DFT results

[hybrid DFT (HSE06)] FeGaGe (Fddd), (010) face, film thickness 8.5 Å: vacuum work function = 4.01 eV
[HSE06+D3(BJ)] PtSSe (P-3m1), sheet, 4 layers: computed lowest direct bandgap = 1.205 eV
[DFT (PBEsol)] Li2UN2 (P-3m1), (11-20) face, film thickness 6.9 Å: computed band gap Eg = 0.00 eV
[mBEEF] MgZrPdCu (F-43m), (110) face, film thickness 11.3 Å (remark: doubtful): density of states N(E) averaged over approximately EF ± 0.2 eV = 0.712 states/eV per atom
[PBEsol+DMFT] BaMnP2Se8 (P-3), (10-10) surface, 5.3 Å film: maximum PM-phase persistent d-shell moment = 4.234 μ_B, largest instantaneous d-shell magnetic moment = 4.321 μ_B
[DFT (r2SCAN)] HfTiSi (Pnma), (010) face, film thickness 3.6 Å: density of states N(E) averaged over approximately EF ± 0.2 eV = 1.679 states/eV per atom
[hybrid DFT (HSE06)] Ni3Sn2Sb2 (Cm), (010) face, film thickness 6.0 Å: computed band gap Eg = 0.00 eV
[BEEF-vdW] DyCuAs2 (P4/nmm), (100) face, film thickness 3.9 Å: total magnetic moment per atom = 1.14 μB per atom
[DFT (PBEsol)] BaCaMn4Bi4 (Pm) (remark: not the ground state): total magnetic moment per atom = 1.37 μB per atom
[HSEsol] Mg2Zn5O7 (C2/m), Ag substituting for Zn (site 1 of 3), 1 in 15: computed HOMO-LUMO gap = 1.701 eV, total spin magnetic moment of the cell = 1 μ_B, maximum atom-resolved spin moment = 0.490 μ_B
[TM] HfZr3NbN5 (I4mm), Se substituting for N (next to 4 Hf, 1 Nb and 1 Zr), 1 in 25: density of states N(E) averaged over approximately EF ± 0.4 eV = 0.346 states/eV per atom
[TM] Ir2ZnGa (P4/mmm), (110) face, film thickness 10.6 Å: computed band gap Eg = 0.00 eV
[hybrid DFT (HSE06)] SrLaAgSe3 (C2/m), neutral V_La, 36-atom host supercell, chemical potentials taken from the elemental phases (remark: doubtful: it includes the strain energy of another functional's geometry): defect formation enthalpy ΔHf = 8.33 eV
[rev-vdW-DF2] sudovikovite (platinum(IV) selenide), Cd_Pt, 1 out of 9: density of states N(E) averaged over approximately EF ± 0.4 eV = 0.286 states/eV per atom
[DFT (PBEsol)] epsilon-tungsten semicarbide, Cr_W, 1 out of 18: density of states N(E) averaged over approximately EF ± 0.4 eV = 0.576 states/eV per atom
[DFT (r2SCAN)] In7As5Sb2 (Cm), Ge_As (site 1 of 5), 1 out of 15: substitutional energy = 1.34 eV
[SevenNet-0 (machine-learned potential)] BaSrSbI (R3m) (remark: without LO-TO splitting): ω_max(Γ) = 121 cm^-1
[BEEF-vdW] Mn4VFeGe2N2 (I422) (remark: doubtful): cell volume per atom = 11.3 A^3/atom
[MACE-MPA-0+D3(BJ) (machine-learned potential)] Sn2PtS6 (C2/m) (remark: without LO-TO splitting): ω_max(Γ) = 331 cm^-1
[HISS+SOC] RhSnTe (P21/c), (110) face, film thickness 8.8 Å (remark: doubtful): computed band gap Eg = 0.38 eV
[DSH] ScCu4In3O8 (P2/m), P substituting for O (site 2 of 4), 1 in 16: computed max. energy gap near EF = 0.862 eV, computed HOMO-LUMO gap = 0.862 eV, total spin magnetic moment of the cell = 1 μ_B, maximum atom-resolved spin moment = 0.691 μ_B
[DFT (PBEsol)] dimagnesium silicate (Cmc21), Na_Si, 1 out of 6 (remark: doubtful: the cell isn't fully relaxed): total spin magnetic moment of the cell = 3 μ_B, maximum atom-resolved spin moment = 0.476 μ_B
[SevenNet-0 (machine-learned potential)] ScTiO (P4/nmm), neutral Sc vacancy, 24-atom cell, from the pure elements: defect formation enthalpy ΔHf = 1.22 eV
[hybrid DFT (HSE06)] TaW4N5 (P-6m2), neutral Ta-on-W antisite (site 2 of 2), 40-atom cell: density of states N(E) averaged over approximately EF ± 0.4 eV = 0.356 states/eV per atom